Calculated properties

Task: estimate the DFT-r2SCAN result for Sr2ThGe4O12 (P4/nbm, #125).
Answer: magnetic moment 0.00 μB per atom

Q: What does DFT-r2SCAN give for calcium zirconium borate (CaZr(BO3)2) (R-3, #148)?
A: The formation energy per atom is -3.17 eV atom⁻¹.

Task: estimate the r²SCAN+rVV10 result for Tl2ThBr6 (C2/c, #15).
Answer: formation energy per atom -1.55 eV atom⁻¹

Q: What does r²SCAN+rVV10 give for the (1 1 1) surface of chalcopyrite copper gallium telluride (remark: may be polar)?
A: The surface energy σ is 0.61 J m-2.